4H-silicon carbide (space group P6_3mc), complex of vanadium at the Si position and a C-site vacancy, hh configuration (C at an h site, Si at an h site), magnetic moment 1 μB in charge state 0 and 0 μB in charge state -1; HSE06 (remark: the spin is unsure; a lower electronic state was found; such energies were too low in their lab check); vertical optical emission energy, conduction band to defect, charge 0 before capture 0.78 eV; E_abs for electron photoemission to the conduction band from q = -1 (vertical) 2.02 eV; vertical transition energy for radiative hole capture, initial charge state -1 1.12 eV; vertical absorption energy for exciting a valence band electron to the defect at charge 0 2.36 eV
β-gallium oxide (space group C2/m), Be_Ga defect, 4-fold O-coordinated Ga site, mean distance 1.84 Å, total magnetic moment 1 μB for q = 0 and 0 μB for q = -1; HSE06 (remark: the host also self-traps holes; such energies were too low in their lab check); vertical transition energy for radiative hole capture, initial charge state -1 0.05 eV; vertical absorption energy for exciting a valence band electron to the defect at charge 0 2.79 eV
zinc-blende GaP (space group F-43m), Ta on Ga's site, net spin 0 μB at charge +2 and 1 μB at charge +1; r2SCAN (remark: such energies were too low in their lab check); vertical optical emission energy, conduction band to defect, charge +2 before capture 1.59 eV; E_abs for electron photoemission to the conduction band from q = +1 (vertical) 1.82 eV; vertical absorption energy for exciting a valence band electron to the defect at charge +2 0.26 eV
zircon-type hafnium silicate, Sn_Hf defect, overall spin moment 0 μB when the defect charge is 0, 1 μB when it is -1; r2SCAN (remark: one charge is never the lowest (negative U); such energies were too low in their lab check); vertical optical emission energy, conduction band to defect, charge 0 before capture 0.26 eV; E_abs for electron photoemission to the conduction band from q = -1 (vertical) 2.89 eV; vertical transition energy for radiative hole capture, initial charge state -1 3.10 eV; vertical absorption energy for exciting a valence band electron to the defect at charge 0 5.74 eV
tetragonal germanium dioxide, Fe_Ge defect, overall spin moment 3 μB when the defect charge is +1, 2 μB when it is 0; DD-r2SCAN (remark: such values missed their lab check); vertical optical emission energy, conduction band to defect, charge +1 before capture 3.60 eV; E_abs for electron photoemission to the conduction band from q = 0 (vertical) 4.90 eV; vertical transition energy for radiative hole capture, initial charge state 0 0.10 eV; vertical absorption energy for exciting a valence band electron to the defect at charge +1 1.40 eV
hexagonal gallium nitride, Ca_Ga-Mn_Ga complex, overall spin moment 3 μB when the defect charge is 0, 4 μB when it is -1; r2SCAN (remark: such energies were too low in their lab check); vertical optical emission energy, conduction band to defect, charge 0 before capture 0.48 eV; E_abs for electron photoemission to the conduction band from q = -1 (vertical) 1.65 eV; vertical transition energy for radiative hole capture, initial charge state -1 0.72 eV; vertical absorption energy for exciting a valence band electron to the defect at charge 0 1.89 eV
α-calcium fluoride, V_Ca defect, overall spin moment 0 μB when the defect charge is 0, 1 μB when it is -1; HSE06 (remark: a lower electronic state was found; such energies were too low in their lab check); vertical optical emission energy, conduction band to defect, charge 0 before capture 2.42 eV; vertical absorption energy for exciting a valence band electron to the defect at charge 0 7.03 eV
HfZrO4 (space group Pc), vacancy of O next to a vacancy of O, on the O site with 2 Hf + 1 Zr neighbours at a mean 2.11 Å and the O site with 2 Hf + 2 Zr neighbours at a mean 2.19 Å, net spin 1 μB at charge -1 and 0 μB at charge -2, in a metastable form at charge -1; r2SCAN (remark: one charge is never the lowest (negative U); the host also self-traps holes; such energies were too low in their lab check); vertical transition energy for radiative hole capture, initial charge state -2 3.36 eV
cuprite cuprous oxide, V_Cu defect, total spin moment of 1 μB in the 0 charge state and 0 μB in the -1 charge state, with a metastable structure in the 0 charge state; DD-r2SCAN (remark: such values missed their lab check); vertical optical emission energy, conduction band to defect, charge 0 before capture 1.64 eV; vertical absorption energy for exciting a valence band electron to the defect at charge 0 0.50 eV
wurtzite zinc oxide, Ag_Zn-V_Zn complex, overall spin moment 0 μB when the defect charge is -1, 1 μB when it is -2; r2SCAN (remark: such energies were too low in their lab check); vertical optical emission energy, conduction band to defect, charge -1 before capture 0.11 eV; E_abs for electron photoemission to the conduction band from q = -2 (vertical) 0.91 eV; vertical transition energy for radiative hole capture, initial charge state -2 0.35 eV; vertical absorption energy for exciting a valence band electron to the defect at charge -1 1.15 eV
monoclinic HfO2 (space group P21/c), Ca on Hf's site next to a vacancy of O, on the O site with 3 Hf neighbours at a mean 2.08 Å, net spin 1 μB at charge +1 and 0 μB at charge 0; r2SCAN (remark: one charge is never the lowest (negative U); one charge would lose its carrier to a band; such energies were too low in their lab check); vertical optical emission energy, conduction band to defect, charge +1 before capture 3.71 eV
wurtzite aluminum nitride, Fe_Al defect, overall spin moment 5 μB when the defect charge is 0, 4 μB when it is -1; HSE06 (remark: such energies were too low in their lab check); vertical optical emission energy, conduction band to defect, charge 0 before capture 1.56 eV; E_abs for electron photoemission to the conduction band from q = -1 (vertical) 2.94 eV; vertical transition energy for radiative hole capture, initial charge state -1 2.66 eV; vertical absorption energy for exciting a valence band electron to the defect at charge 0 4.03 eV
rutile SnO2 (space group P42/mnm), Mo on Sn's site, net spin 0 μB at charge +2 and 1 μB at charge +1; HISS (remark: such values missed their lab check); vertical optical emission energy, conduction band to defect, charge +2 before capture 1.54 eV; E_abs for electron photoemission to the conduction band from q = +1 (vertical) 3.54 eV; vertical transition energy for radiative hole capture, initial charge state +1 0.51 eV; vertical absorption energy for exciting a valence band electron to the defect at charge +2 2.51 eV
cubic boron arsenide (space group F-43m), As_B defect, overall spin moment 0 μB when the defect charge is +2, 1 μB when it is +1; DD-r2SCAN (remark: such values missed their lab check); vertical optical emission energy, conduction band to defect, charge +2 before capture 1.01 eV; E_abs for electron photoemission to the conduction band from q = +1 (vertical) 1.16 eV; vertical transition energy for radiative hole capture, initial charge state +1 0.72 eV; vertical absorption energy for exciting a valence band electron to the defect at charge +2 0.87 eV
alpha-alumina (space group R-3c), Pb_Al defect, overall spin moment 1 μB when the defect charge is 0, 0 μB when it is -1; DD-r2SCAN (remark: such values missed their lab check); vertical optical emission energy, conduction band to defect, charge 0 before capture 3.33 eV; E_abs for electron photoemission to the conduction band from q = -1 (vertical) 6.13 eV; vertical transition energy for radiative hole capture, initial charge state -1 4.02 eV; vertical absorption energy for exciting a valence band electron to the defect at charge 0 6.82 eV
cubic scandium oxide (space group Ia-3), N_O defect, total spin moment of 1 μB in the +4 charge state and 2 μB in the +3 charge state, with a metastable structure in the +3 charge state; HISS (remark: it has rearranged away from the named sites; one charge is never the lowest (negative U); a lower electronic state was found; such values missed their lab check); vertical optical emission energy, conduction band to defect, charge +4 before capture 1.46 eV; E_abs for electron photoemission to the conduction band from q = +3 (vertical) 3.95 eV; vertical transition energy for radiative hole capture, initial charge state +3 2.70 eV; vertical absorption energy for exciting a valence band electron to the defect at charge +4 5.19 eV